Calculated properties

Formula	Case	Theory	Remark	Molecular adsorption energy (negative if bound) [eV]
methylated amorphous SiO2 (a model of SiOCH), with 2.8 Si-CH3 and 1.4 OH per nm²	(diethylamino)trimethylsilane adsorbed, 1.45 nm² cell	HSE06-D3(BJ)//r²SCAN+rVV10	not checked against measurements; one patch of a glass that a learned potential made; the slab may have a lower form	-0.93
bare TiN(100)	MoO2Cl2 adsorbed on a full inhibitor layer of hexafluoroacetylacetone (enol) (bound by Hhfac → C5HO2F6* + ½ H2; 2.8 per nm²), 1.78 nm² cell	optB88-vdW//r²SCAN+rVV10	not checked against measurements; its electronic state is in doubt	-0.45
amorphous Al2O3 with 7.2 OH per nm²	methoxytrimethylsilane adsorbed, 1.11 nm² cell	r²SCAN+rVV10	not checked against measurements; one patch of a glass that a learned potential made; the slab has a lower form	-1.19
Cu(111) (clean surface)	methoxytrimethylsilane adsorbed, 0.88 nm² cell	optB88-vdW//r²SCAN+rVV10	not checked against measurements	-0.60
amorphous TiO2 with 4.1 OH per nm²	bis(ethylcyclopentadienyl)ruthenium adsorbed on a full inhibitor layer of aniline (bound by aniline + OH* → C6H6N* + H2O; 2.7 per nm²), less one molecule per cell,, 1.46 nm² cell	HSE06-D3(BJ)//r²SCAN+rVV10	not checked against measurements; one patch of a glass that a learned potential made	-1.28
bare Ru(0001)	(benzene)(1,3-cyclohexadiene)ruthenium adsorbed on a full inhibitor layer of acetylacetone (enol) (bound by Hacac → C5H7O2* + ½ H2; 2.5 per nm²), less one molecule per cell,, 1.57 nm² cell	r²SCAN+rVV10	not checked against measurements	-0.99
a-HfO₂ (6.7 OH/nm²)	HfI4 adsorbed, 1.19 nm² cell	optB88-vdW//r²SCAN+rVV10	not checked against measurements; one patch of a glass that a learned potential made	-2.66
bare Mo(110)	MoOCl4 adsorbed on a full inhibitor layer of butanal (bound by butanal → C4H7O* + ½ H2; 5.9 per nm²), 1.54 nm² cell	rev-vdW-DF2//r²SCAN+rVV10	not checked against measurements; the adsorbed precursor is ionized, so this holds only at about one per cell	-1.66